tetragonal InGaN2 in P4/mmm, No. 123 (20 GPa) was studied in DFT-PBEsol (remark: doubtful), where its electronic density of states near the Fermi level (within about 0.2 eV) equals 0.071 states/eV per atom.

rhombohedral MoS2 in R-3m, No. 166 was studied in r2SCAN+rVV10, where its electronic density of states near the Fermi level (within about 0.2 eV) equals 0.384 states/eV per atom and its relative energy vs. the R3m polymorph equals 288.7 meV atom⁻¹.